Simulation summary

an m-Hf₀.₅Zr₀.₅O₂ (001) slab in vacuum (P21/c, 8 cation layers) (alternating Hf/Zr layers, coverage of 2 H₂O per 27 Å² surface cell on each side) was studied in r2SCAN+rVV10 (remark: not checked against measurements), where its diagonal component of the surface stress tensor along the 5.11 Å cell edge (tension positive) equals 0.05 N/m, its τ⊥ (surface stress normal to the 5.11 Å cell edge, tension positive) equals 1.29 N/m and its surface shear stress magnitude along the 5.11 Å cell vector equals 0.58 N/m.